{"formula": "Si-I", "case": "Sn-N pair (Sn_Si–N_Si), lowest-energy configuration for each charge state", "xc": "hybrid DFT (HSE06)", "lowest principal value of the elastic dipole (positive if it expands the crystal) (charge 0) [eV]": -11.3, "middle principal value of the elastic dipole (positive if it expands the crystal) (charge 0) [eV]": -11.3, "highest principal value of the elastic dipole (positive if it expands the crystal) (charge 0) [eV]": 0.4}
{"formula": "Mo(cyclo[CCHCHCHCHCH])(CO)3 adsorbed on Mo(110) precovered with 11.4 O per nm²", "case": "1.75 nm² cell", "xc": "rev-vdW-DF2", "remark": "the layer has a lower arrangement that the search missed", "shortest bond from adsorbate Mo to surface Mo [Å]": 2.72, "shortest bond from adsorbate C to surface Mo [Å]": 2.39, "longest Mo-C bond length within the adsorbate [Å]": 2.40, "longest C-C bond length within the adsorbate [Å]": 1.43, "longest C-O bond length within the adsorbate [Å]": 1.16}
{"formula": "surface reaction NH₂* + O* → NH* + OH* on the Al-terminated (001) surface of θ-CuAl₂", "xc": "RPBE//rev-vdW-DF2", "remark": "not checked against measurements", "reaction energy (each species adsorbed separately) [eV]": 0.52}
{"formula": "reaction Rh(Me-amd)* → Rh(CH3NC(CH3)NCH2)* + H* on Rh(111)", "case": "Me-amd: N,N'-dimethylacetamidinate", "xc": "harmonic transition-state theory on rev-vdW-DF2", "remark": "this method missed its lab check on barriers", "log10 of the forward rate constant in s⁻¹ (200 °C)": 8.6, "log10 of the forward rate constant in s⁻¹ (300 °C)": 9.3, "log10 of the forward rate constant in s⁻¹ (400 °C)": 9.8, "log10 of the backward rate constant in s⁻¹ (300 °C, per site at unit coverages)": 5.6}
{"formula": "amorphous InGaZnO4 of low density (4.75 g/cm³)", "case": "O atom (neighbours Ga at 1.90 Å (which has 4 O), Zn at 2.00 Å (4 O), In at 2.21 Å (5 O), In at 2.51 Å (5 O); 2.5 Å from the defect) at interstitial H (charge -1; as H on metal; nearest metals Ga at 1.6 Å, Ga at 2.0 Å, Ga at 2.8 Å, Zn at 3.3 Å and In at 3.4 Å)", "xc": "DFT (r2SCAN)", "remark": "not checked against measurements; a learned potential made the glass; usually not the lowest form at this charge; without the cell's charged background, about 0.2 eV higher per unit of positive charge; with the core hole its sign may differ", "initial-state O 1s binding-energy shift (relative to its element's mean in the defect-free film) [eV]": 0.04, "initial-state O 1s binding-energy shift (relative to the same atom without the defect) [eV]": -0.52}
{"formula": "the gas-phase reaction FeCpI(CO)2 → FeI(CO)2 + Cp", "xc": "CCSD(T)//PBE0-D3(BJ)", "remark": "not checked against measurements; a ground state's spin is unsure; a large T1 diagnostic", "bond dissociation enthalpy at 298 K [kJ/mol]": 374.7}
{"formula": "F interstitial in an amorphous Ga-Zn mixed oxide (Ga:Zn = 1:2 by moles of metal)", "case": "fluoride bridging three Zn atoms when the charge is -1, Zn–F bonds 2.04 Å, 2.11 Å and 2.15 Å long, EF at the conduction band bottom, F chemical potential taken from ½F₂", "xc": "hybrid DFT (HSE06)", "remark": "a learned potential made the glass; not checked against measurements; one site in one model", "formation energy (charge -1) [eV]": -3.55}
{"formula": "Ag single atom + 2 V_S2 (adjacent columns) in free-standing 1H-WS₂ monolayer", "xc": "r²SCAN+rVV10", "remark": "this method missed its lab check", "binding energy (at its deepest site, against the free atom, positive if bound) [eV]": 2.71, "energy relative to the free atom (at the transition state for passing through) [eV]": 0.64, "energy relative to bulk Ag (at its deepest site) [eV]": 0.45, "energy relative to bulk Ag (at the transition state for passing through) [eV]": 3.81, "energy relative to an adatom on the pristine sheet (at its deepest site) [eV]": -2.01, "energy relative to an adatom on the pristine sheet (at the transition state for passing through) [eV]": 1.35}
{"formula": "gas-phase protolysis Rh(CH2CHCHCH2)Cp + N2H4 → Rh(CH2CHCHCH2)(NH2NH) + CpH", "xc": "r²SCAN-D4//ωB97X-D3(BJ)", "remark": "the same calculation in ωB97M-V missed its lab check on activation energies; the saddle lies below the separated products", "activation enthalpy at 298 K (from separated reactants, singlet path) [kJ/mol]": 105.7}
{"formula": "Ta(NH)Cl₄(ads) → Ta(NH)Cl₃(ads) + Cl(ads) on ε-TaN(10-11) (N termination)", "xc": "r²SCAN+rVV10//rev-vdW-DF2", "remark": "the same calculation in rev-vdW-DF2 missed its lab check; a bond is so stretched that an adsorbate may be little more than its pieces; the path may not begin at the reactant's pose", "activation barrier from the adsorbed reactant [eV]": 0.06}
{"formula": "wurtzite AlN", "case": "interstitial H atom, spin magnetic moments of 1 and 0 μB in charge states 0 and -1, respectively", "xc": "DD-r²SCAN", "remark": "one charge is never the lowest (negative U)", "transition level above valence band (0/-1) [eV]": 2.88, "transition level below conduction band (0/-1) [eV]": 3.77}
{"formula": "the transition state of the gas-phase reaction CH3CH2OH + SiCl(OSiH3)3 → HCl + Si(OSiH3)3(OCH2CH3)", "case": "singlet path; second reactant: a molecular model of a chloride; surface modeled: silica", "xc": "ωB97X-D3(BJ)", "magnitude of the imaginary frequency [cm-1]": 52, "total Hirshfeld charge on the first reactant's atoms [e]": 0.32}